DFT results

compound; space group; system; method; remark; result
Tl2PdF3Br; Amm2, no. 38; [001]–[100] shear strain: +2.25%; GLLB-SC; doubtful: the differences between the cells may be largely numerical noise or rounding; conduction-band effective mass 1.67 m_0
V5Au7; C2/m; -; PBEsol; -; "N(E) within ~0.4 eV of EF 1.013 states/eV per atom; spin polarization P close to the Fermi level 14.16 %; maximum local spin moment 1.554 Bohr magnetons"
WCu; Pmma, no. 51; -; PBEsol; -; V/N 13.6 Å³/atom
ordered Si0.5Ge0.5; Pnnm, no. 58; -; r²SCANh; -; calculated lowest direct bandgap 1.303 eV
ScTlSe2O8; P-3m1; -; LDA; doubtful: it includes the strain energy of another functional's geometry; E_f -1.54 eV atom⁻¹
Eu2AgAuAs2; P-6m2, no. 187; -; N12; -; calculated E_gap 0.00 eV
SrCu4Sn2; I4/mcm, no. 140; under biaxial strain of -1.2% in the (001) plane; HSE12s; -; V/N 18.8 Å³/atom
C26H17F2NO4; P-1, no. 2; -; SevenNet-0+D3(BJ) (machine-learned potential); "doubtful: the cell isn't fully relaxed; without LO-TO splitting"; highest optical phonon frequency at Γ 3296 cm⁻¹